{"compound": "Ti2Rh2SbAs", "space_group": "Pm", "method": "r2SCAN+SOC", "valence-band Δ_SO [eV]": 0.14, "spin splitting ΔE_VB [meV]": 0.00, "conduction-band spin splitting Δ_c [meV]": 0.00}
{"compound": "Cu2MgI4", "space_group": "P-42m", "method": "r2SCAN+SOC", "valence-band Δ_SO [eV]": 0.34, "spin splitting ΔE_VB [meV]": 0.00, "linear-in-k valence-band spin-splitting parameter [eV Å]": 0.10, "conduction-band spin splitting Δ_c [meV]": 0.00}